Q: What does r2SCAN+rVV10 give for the band of the symmetric Si-C stretch of CH3 bonded to Si (mixed with the symmetric Si-O stretch of O bonded to two Si; one mode per cell) at the reacting site before the step O-SiMe3* + Al2Me6 → O-Al2Me5* + SiMe4 (earlier: SiMe3(NMe2) binds at O-H and loses NMe2 as HNMe2) on Q³ α-cristobalite SiO2(101) surface (4.9 SiOH nm⁻²) (1.6 nm² supercell) (remark: such values missed their lab check in r2SCAN+rVV10; less sure, as it couples to atoms that were held)?
A: The harmonic normal-mode frequency is 600 cm⁻¹ and the harmonic band position after H → D exchange is 545 cm⁻¹.